{"compound": "Ga3AlAs2Bi2", "space_group": "Cmm2", "method": "PET-OMAD-S (machine-learned potential)", "formation energy [eV per atom]": -0.08}
{"compound": "WMoRuPt", "space_group": "Pmmm", "method": "OFR2", "formation energy [eV per atom]": -0.18}
{"compound": "BaPdTe", "space_group": "I41md", "method": "N12", "formation energy [eV per atom]": -1.10}
{"compound": "ordered InSe0.75S0.25", "space_group": "R3m", "method": "MS1", "remark": "doubtful: it includes the strain energy of another functional's geometry", "formation energy [eV per atom]": -0.52}
{"compound": "Mg3RhCu2", "space_group": "P4/mmm", "method": "optPBE-vdW", "formation energy [eV per atom]": -0.28}
{"compound": "ScIn2Al", "space_group": "I-4m2", "method": "SevenNet-0 (machine-learned potential)", "formation energy [eV per atom]": -0.27}
{"compound": "NbWIr2", "space_group": "Pmmm", "method": "SevenNet-0 (machine-learned potential)", "formation energy [eV per atom]": -0.48}
{"compound": "LaIr5Al2", "space_group": "I4/mmm", "method": "DFT-LDA", "remark": "doubtful: it includes the strain energy of another functional's geometry", "formation energy [eV per atom]": -0.53}
{"compound": "LaIn2Ge2", "space_group": "P-3m1", "method": "DFT (PBEsol)", "formation energy [eV per atom]": -0.39}
{"compound": "NbRhNi2", "space_group": "P4/mmm", "method": "hybrid DFT (HSE06)", "formation energy [eV per atom]": -0.39}
{"compound": "Ba2SrTi3O9", "space_group": "P3m1", "method": "AM05", "remark": "doubtful: it includes the strain energy of another functional's geometry", "formation energy [eV per atom]": -3.11}
{"compound": "Bi2Sn3Sb6", "space_group": "R3m", "method": "r2SCAN+SOC", "formation energy [eV per atom]": 0.04}